Calculated properties

TaIrCu (Imm2, orthorhombic) was studied in SevenNet-0 (machine-learned potential), where its bulk modulus B_0 equals 211 GPa.
Within SevenNet-l3i5 (machine-learned potential), SrCu2Al3 (P6/mmm) is found to have a bulk modulus B_0 of 72 GPa.
Within PBEsol, Sn2TaSb3O12 (P1, triclinic) is found to have a bulk modulus B_0 of 105 GPa.
InSb3STe3Se2 (Cm, monoclinic) was studied in PET-OMAD-S+D3(BJ) (machine-learned potential), where its bulk modulus B_0 equals 48 GPa.
Within MACE-MPA-0 (machine-learned potential), Sr2Sc (I4/mmm) is found to have a bulk modulus B_0 of 21 GPa.
Within PBEsol, Hg3STe2 (Cmc2_1, orthorhombic) is found to have a bulk modulus B_0 of 47 GPa.
Within SevenNet-0+D3(BJ) (machine-learned potential), Cs3AgO (P63/mmc) is found to have a bulk modulus B_0 of 16 GPa.
Within PBEsol, ScSbO4 (C2/m, monoclinic) is found to have a bulk modulus B_0 of 148 GPa.
BaAgGe3 (I4mm) was studied in HSE12, where its bulk modulus B_0 equals 60 GPa.
CaBiAsO6 (P312) was studied in PBEsol, where its bulk modulus B_0 equals 102 GPa.
Mo4AlPt3 (Amm2, orthorhombic) was studied in PET-OMat-S (machine-learned potential), where its bulk modulus B_0 equals 234 GPa.
Within PBEsol, SnGe2C (R3m) is found to have a bulk modulus B_0 of 89 GPa.